Simulation summary

When gaseous SbCl2(NiPr2) (name: dichloro(diisopropylamido)antimony) is calculated with ωB97M-V//ωB97X-D3(BJ), the Sb 5p weight in the excess-electron MO of the relaxed anion is 77 %, the Cl 3p weight in the excess-electron MO of the relaxed anion is 11 %, the N 2p weight in the excess-electron MO of the relaxed anion is 6 % and the rms radius of the added electron's orbital at the anion equilibrium geometry is 2.0 Å.